Computed values

At the DFT-r2SCAN level, a (102)-oriented surface of In₂GaAlSb₄ (space group I-4, no. 82) shows a surface energy of 0.52 J/m2. According to DFT-PBEsol, B₃AsO₆ (space group C2/c, no. 15) has a net moment of 0.00 μB/atom. According to r²SCAN+rVV10, a (010)-oriented surface of Na₇Mg₈CdOF₂₃ (space group Pm, no. 6) has a surface energy of 0.77 J/m2. According to r²SCAN+rVV10, Cd₆ZnSb₂Te₄ (space group P2₁/c, no. 14) has a shear modulus of 16 GPa and a Young's modulus of 42 GPa. At the r²SCAN+U level, a (100)-oriented surface of Ti₃Sn₈TaO₁₆ (space group C222, no. 21) shows a surface energy of 0.24 J/m2. At the DFT-r2SCAN level, a (-111)-oriented surface of Lu₇AgGe₄O₂₀ (space group P-1, no. 2) (remark: perhaps lowered by a distortion) shows a surface energy of 1.06 J/m2. At the DFT-r2SCAN level, Hf2RuPb (space group P4/nmm) shows an energy of formation of -0.34 eV/atom. According to DFT-r2SCAN, ThMg₇B₁₆ (space group P6/mmm, no. 191) has an energy of formation of -0.17 eV/atom. According to DFT-r2SCAN, Cd2ZnBeTe4 (space group I-4) has a bulk modulus of 47 GPa. According to DFT-PBEsol, CaNi₄Al (space group Cmmm, no. 65) has a density of 6.07 g/cm³ and a states at Fermi level of 0.69 per eV per atom. At the HSE06+D3 level, CsGeBr₃ (space group Cmc2₁, no. 36) shows a theoretical least direct gap of 1.40 eV, a theoretical band gap with spin-orbit coupling of 1.31 eV, a density of 4.33 g/cm³ and an energy above competing phases of -26 meV/atom. According to r²SCAN+rVV10, beta-MgCl₂ (space group P-3m1, no. 164) has a shear modulus of 14 GPa and a Young's modulus of 35 GPa.